{"formula": "uncovered GaAs (110) crystal face", "case": "etch step *Ga + *AsH2 + HF(g) → *Ga-F + AsH3(g) (HF turning AsH2 into AsH3; once the site has reacted with 2 HF), 1.35 nm² surface cell", "xc": "HSE06-D3(BJ)//r²SCAN+rVV10", "remark": "its k-points omit Γ, so the gap may be too wide", "calculated initial thin-slab band gap including surface states [eV]": 2.08, "slab valence band maximum (VBM) including surface states, relative to vacuum, before reaction [eV]": -6.09, "slab conduction band minimum (CBM) including surface states, relative to vacuum, before reaction [eV]": -4.00, "calculated electronic gap of the thin slab model at the TS geometry, counting surface states [eV]": 2.11, "calculated post-step slab gap (thin slab, incl. surface states, free of gaseous products) [eV]": 2.07, "E_HOMO − E_vac of the slab (after the step, any gaseous product desorbed) [eV]": -6.18}
{"formula": "a-InGaZnO₄ slab with a surface OH concentration of 6.9 per nm²", "case": "reaction OH* + H2S → SH* + H2O (surface group's replacement), 1.16 nm² supercell", "xc": "HSE06-D3(BJ)//r²SCAN+rVV10", "remark": "one patch of a glass that a learned potential made; other bonds change too", "calculated E_LUMO − E_HOMO of the thin slab after the step (surface states counted, any volatile product removed) [eV]": 3.31, "energy of the slab's highest occupied state with respect to vacuum after reaction and desorption of any gaseous byproduct [eV]": -7.16, "vacuum-referenced LUMO level of the slab after the step and desorption of any gaseous product [eV]": -3.85}